Calculated properties

HfSiO4, C migration by the interstitial mechanism, zircon-type, charge -2 by DFT (r2SCAN) (remark: this method missed its lab check) → migration barrier (along [1 0 0]) 1.26 eV
Y2O3, N migration by the interstitial mechanism, bixbyite, charge -3 by CCSD(T) embedded in RPA+ (remark: In r2SCAN a form with the displaced host atom further from the guest, or the host further rearranged, lies up to 0.3 eV below the lowest compact form; this method missed its lab check) → migration barrier (in all three dimensions) 2.17 eV